Simulation summary

We ran DFT-HSE06 on a (100) slab of SrCuPtGe2 (I-4m2) (slab thickness = 8.6 Å) (remark: doubtful: it includes the strain energy of another functional's geometry) and found that its surface energy is 0.9 J/m2. We ran DFT-HSE06 on a (100) slab of BaSe2S (P-421m) (slab thickness = 14.1 Å) and found that its surface energy is 0.3 J/m2.